Computed values

compound  space group  case  method  remark  result
CdPtSn  #216  on the lattice of MgPtSn  hybrid DFT (HSE06)  -  single-crystal elastic constant C44 29.04 GPa; VRH Poisson's ratio 0.401; isotropic aggregate VP 3.853 km/s; transverse sound velocity vt of the polycrystalline aggregate 1.569 km/s; ΘD (elastic) 192.4 K
RbTiBr3  P63/mmc  -  PET-OMat-S (machine-learned potential)  -  single-crystal elastic constant C44 2.59 GPa; VRH Poisson's ratio 0.337; isotropic aggregate VP 2.329 km/s; transverse sound velocity vt of the polycrystalline aggregate 1.155 km/s; ΘD (elastic) 122.2 K
ZrMo₂S₈  #164  -  PET-OMAD-S+D3(BJ) (machine-learned potential)  doubtful: the cell is unstable against strain in DFT  single-crystal elastic constant C44 15.49 GPa; VRH Poisson's ratio 0.360
Ni₉Cd₃CN₂  #164  -  SevenNet-0 (machine-learned potential)  -  single-crystal elastic constant C44 54.74 GPa; VRH Poisson's ratio 0.388; isotropic aggregate VP 5.377 km/s; transverse sound velocity vt of the polycrystalline aggregate 2.303 km/s; ΘD (elastic) 344.5 K
V8Ni  I4/mmm  -  MACE-MPA-0 (machine-learned potential)  -  single-crystal elastic constant C44 42.92 GPa; VRH Poisson's ratio 0.382; isotropic aggregate VP 6.276 km/s; transverse sound velocity vt of the polycrystalline aggregate 2.743 km/s; ΘD (elastic) 391.4 K
InAlB₂Sb₄  #121  -  MACE-MPA-0 (machine-learned potential)  doubtful: it relaxed to a cell whose proportions differ from the given one's by over 8%  single-crystal elastic constant C44 27.78 GPa; VRH Poisson's ratio 0.353; empirically estimated Vickers hardness 3.045 GPa; isotropic aggregate VP 4.037 km/s; transverse sound velocity vt of the polycrystalline aggregate 1.922 km/s; ΘD (elastic) 220.9 K
ZrNbSi2P2  P4mm  -  PET-OMAD-S (machine-learned potential)  -  single-crystal elastic constant C44 69.64 GPa; VRH Poisson's ratio 0.239; isotropic aggregate VP 7.059 km/s; transverse sound velocity vt of the polycrystalline aggregate 4.134 km/s; ΘD (elastic) 544.4 K
Ir₃Al₃Si  #166  -  PET-OMat-S (machine-learned potential)  -  single-crystal elastic constant C44 51.63 GPa; VRH Poisson's ratio 0.354; isotropic aggregate VP 4.965 km/s; transverse sound velocity vt of the polycrystalline aggregate 2.358 km/s; ΘD (elastic) 320.1 K
Hf₂Co  #140  on the lattice of Ta2Co  SevenNet-0 (machine-learned potential)  -  single-crystal elastic constant C44 25.24 GPa; VRH Poisson's ratio 0.432; isotropic aggregate VP 4.096 km/s; transverse sound velocity vt of the polycrystalline aggregate 1.421 km/s; ΘD (elastic) 192.4 K
LiNbFeSn  #216  -  DFT (PBEsol)  -  single-crystal elastic constant C44 85.10 GPa; VRH Poisson's ratio 0.280; isotropic aggregate VP 5.736 km/s; transverse sound velocity vt of the polycrystalline aggregate 3.171 km/s; ΘD (elastic) 435.1 K
Fe₂Pt₇  #189  -  PET-OMat-S (machine-learned potential)  -  single-crystal elastic constant C44 42.82 GPa; VRH Poisson's ratio 0.369; isotropic aggregate VP 4.042 km/s; transverse sound velocity vt of the polycrystalline aggregate 1.842 km/s; ΘD (elastic) 250.2 K
Ti₃MoIr₂  #164  -  MACE-MPA-0 (machine-learned potential)  -  single-crystal elastic constant C44 94.31 GPa; VRH Poisson's ratio 0.327; isotropic aggregate VP 5.418 km/s; transverse sound velocity vt of the polycrystalline aggregate 2.748 km/s; ΘD (elastic) 371.5 K